Within hybrid DFT (HSE06), KDyTe2 (space group R-3m) (remark: 4f levels left out) is found to have a computed band-gap energy of 1.92 eV. Within an optimally tuned hybrid (PBE-based, with a spin-orbit correction), Ag2CdSnSeS3 (space group Cm) is found to have an excess of the minimum direct energy gap over Eg as predicted by the optimally tuned hybrid of 0.00 eV. Tl2CdBr2Cl2 (space group Ama2) was studied in r2SCAN+rVV10, where its acceptor ionisation energy in the hydrogen-like model equals 148.2 meV, its aB* of a hydrogen-like acceptor equals 4.7 Å, its hydrogenic donor ionization energy ED equals 150.1 meV, its donor Bohr radius equals 4.7 Å and its static dielectric constant for point-charge screening equals 12.6. the Sc2MgO (10-14) surface (space group R-3m) was studied in DFT-PBEsol, where its vacuum work function equals 3.34 eV. Within hybrid DFT (HSE06), CuRhSnS4 (space group Imma) is found to have a computed band-gap energy of 1.56 eV. Within DFT (r2SCAN), the ZrNb2 (001) surface (space group I4/mmm) (slab: large) is found to have a r2SCAN-calculated hydrogen adsorption energy ΔE_H of -0.824 eV. bromellite (beryllium oxide) was studied in hybrid DFT (HSE06) (remark: or more), where its smallest HSE06 direct gap between the first and second conduction bands near the band edge equals 3 eV. Within G0W0 from r2SCAN (with r2SCAN's spin-orbit coupling added), indium vanadate-V is found to have a computed minimum direct band gap (G0W0+SOC) of 2.96 eV and a computed difference between the direct and fundamental band gaps (G0W0+SOC) of 0.00 eV. Ag2CuPS4 (space group I-4) was studied in DFT (r2SCAN), where its cell volume per atom equals 19.9 Å³/atom. Within DFT-PBEsol, Y2AuGe (space group Amm2) is found to have a magnetic moment per atom of 0.00 μ_B/atom. A Ge atom occupying an Al lattice site (Ge_Al) in Al2WO6 (space group P-31m) was studied in the study of a defect in HSE06 (with r2SCAN's lattice and size correction), where its depth of the defect donor level from the conduction band edge (HSE06 hybrid functional) equals 0.63 eV and its HSE06 trap depth of the deepest defect level, relative to the nearest band edge equals 0.63 eV. Within GW (G0W0 from HSE06), CdIn2GeN4 (space group I-42m) (start: HSE06) is found to have a computed band-gap energy of 1.47 eV. Ca7Hg(O2)8 (space group P1) was studied in r2SCAN0, where its computed band-gap energy equals 4.65 eV. Within DFT (r2SCAN), H at an interstitial site (H_i) in Hf2AlN MAX phase is found to have an interstitial hydrogen binding energy of 0.14 eV, a volume change on inserting one H atom of 0.1 Å^3 and a total magnetic moment of the cell with one extra H atom relative to the pristine cell of 0.00 μB. the SmNiSb2 (001) surface (space group P4/nmm) was studied in the study of adsorption in HSE06+D4 (starting from r2SCAN's structures) (remark: on one of two sides that nearly tie), where its hydrogen adsorption energy E_ads at the HSE06-D4 level equals -0.18 eV and its hydrogen adsorption energy minus chlorine adsorption energy using HSE06 with the D4 dispersion correction equals 2.34 eV. Sc2AsSe (space group P63/mmc) was studied in DFT-PBEsol, where its K0 equals 91 GPa. ScZrN2 (space group P63/mmc) was studied in DFT (r2SCAN), where its K0 equals 234 GPa. Zn at an interstitial site (Zn_i) in Bi3Te2S (space group P-3m1) was studied in a hydrogen-like model (on r2SCAN+rVV10's band mass) (remark: a hydrogen-like estimate), where its depth of the defect donor level from the conduction band edge (HSE06 hybrid functional) equals 0.00 eV and its HSE06 trap depth of the deepest defect level, relative to the nearest band edge equals 0.00 eV. Within DFT (r2SCAN), the Cu2ZnSnTe2Se2 (110) surface (space group P1) (remark: may be polar) is found to have a specific surface energy of 0.39 J m-2. Within DFT-PBEsol, a neutral In vacancy (V_In) in Li2IrIn (space group F-43m) is found to have a change in total cell magnetization due to one vacancy of 0.00 μB. Within DFT (LDA), a neutral Th vacancy (V_Th) in ThRhSn (space group P-62m) is found to have a change in total cell magnetization due to one vacancy of 0.00 μB. Hf on Mg's site in MgZn7Se8 (space group F-43m) was studied in the study of a defect in HSE06 (with r2SCAN's lattice and size correction), where its HSE06 trap depth of the deepest defect level, relative to the nearest band edge equals 0.75 eV. Within r2SCAN+rVV10, Ca3Sb2O (space group Cmcm) is found to have an elongation ratio of the Wulff shape of 1.03, a Wulff shape flatness of 1.17, a percentage area of the main crystallographic form in the equilibrium habit of 28 %, an average surface energy of the equilibrium crystal shape of 0.75 J m-2, a formation energy of a 5 nm nanoparticle of -1.612 eV per atom and a sphericity (Wulff construction) of 0.94. Within DFT (r2SCAN), CoPd2 (space group Immm) is found to have a magnetic moment per atom of 0.91 μ_B/atom.